DFT results

MgO, vacancy on the Mg sublattice (VMg), most favourable atomic arrangement for each defect charge by DD-r²SCAN (remark: not checked against measurements) => relaxation volume ΔV<sub>rel</sub> of the -2 charge state, Fermi energy at the valence band edge 4.5 Å³, relaxation volume at charge -2, Fermi level at the bottom of the conduction band -16.2 Å³, change in formation energy per unit tensile biaxial strain in the (001) plane for charge state -2 with the Fermi level at the valence band maximum -71 meV/%, strain derivative of the defect formation energy under uniaxial tension along [110], charge state -2, Fermi level at the VBM -33 meV/%
α-TeO<sub>2</sub>, O-site F (FO) by r²SCAN => Bader charge on F for defect charge state q = +1 -0.74 e, Bader charge on F for defect charge state q = -1 -0.79 e
a-InGaO (In:Ga = 2:1), In atom (bonded to 6 O; 2.64 Å from the defect) at interstitial H (charge -1; as a hydroxyl; nearest metals Ga at 2.3 Å, In at 2.6 Å, Ga at 2.7 Å, In at 3.0 Å and Ga at 3.5 Å) by r²SCAN (remark: such values missed their lab check, which had only other elements; a learned potential made the glass; it may ionize in a larger cell; metals trap two of the electrons, and in HSE06 such forms are almost never as stable as charge +1; includes a lasting rearrangement of the glass) => ¹¹⁵In nuclear quadrupole coupling constant (C_Q) 130 MHz, EFG asymmetry parameter η 0.79
TMS-functionalized α-cristobalite SiO<sub>2</sub>(101) with 2.4 O-TMS and 2.4 OH per nm², reacted EtCOOH (turned into C4H9O2 (with CH3 from the slab, on Si)), adsorption density 0.61 nm⁻² by r²SCAN on r²SCAN+rVV10 geometries (remark: one of several forms of this termination; other products may be lower) => adsorption-induced vacuum level shift ΔE<sub>vac</sub> (relative to the surface without adsorbate) 0.18 eV
O vacancy in a stack of monoclinic HfO<sub>2</sub>(001) sandwiched between Ti<sub>3</sub>AlC(001) electrodes, distance to the outermost electrode plane 2.0 Å, interface 2, neighbours: 1 Al, 2 Hf, sheet density 7.5×10¹³ cm⁻² by r²SCAN (remark: one site in one model; not checked against measurements) => defect formation energy at the electrode Fermi level, referenced to O<sub>2</sub> molecules 5.88 eV, oxygen scavenging energy of this site, with the O ending as an interstitial in the electrode interior (negative = favorable) 1.72 eV, energy change on transferring O from this site to a pre-existing C vacancy in the gate metal (negative if favorable) 0.26 eV, O transfer energy from this site to the nearer interface (negative = favourable) 0.49 eV
gaseous GaH3(OMe2)⁻, doublet, in loosely held pieces, anion of: (dimethyl ether)trihydridogallium by ωB97X-D3(BJ) (remark: the ion is at best metastable) => charge on the Ga atom from Hirshfeld population analysis (HPA) -0.27 e, integrated spin density on the Ga atom (Hirshfeld partitioning) 0.82
gaseous WO2Cl, name: chlorodioxotungsten by CCSD(T)//ωB97X-D3(BJ) (remark: not checked against measurements) => ionization energy without geometry relaxation 9.92 eV, adiabatic ionization energy 9.43 eV, vertical first electron affinity 2.40 eV, adiabatic EA 2.62 eV, anion vertical electron detachment energy (VEDE) 2.66 eV
the reaction SiI* → I* + Si* on Ni/Si-terminated NiSi(111) by r²SCAN+rVV10//rev-vdW-DF2 (remark: not checked against measurements) => energy of reaction with all species adsorbed separately -0.42 eV
NF<sub>3</sub> adsorbed on Ru(0001)-(2×2)-O with 0.25 ML O in hcp hollows, coverage 0.99 per nm², reacted: split into NF (on Ru) and 2 × F (on Ru), 2 F-N bonds opened by r²SCAN+rVV10 (remark: not checked against measurements; other products may be lower) => reaction energy for chemisorption from the gas, with reaction at the surface (negative = exothermic) -5.64 eV
gas-phase dissociation ZrEtCl2 → ZrEtCl + Cl by r²SCAN-D4//ωB97X-D3(BJ) (remark: not checked against measurements; a ground state's spin is unsure) => dissociation energy at 0 K 5.36 eV
an extra Sr atom in amorphous Al2O3, charge 0, mean over cells' lowest sites by r²SCAN (remark: this method missed its lab check; a learned potential made the glass; charge or spin leaves the guest in some cells) => nearest-neighbor distance of Sr 2.31 angstrom
an isolated pair of neutral S and Ir atoms, lowest electronic state found, the interaction energy over the bare nuclei's repulsion by scalar-relativistic r²SCAN (remark: not checked against measurements) => φ(r = 0.7 Å) 0.0220, φ(r = 0.8 Å) 0.0152, φ(r = 0.9 Å) 0.0104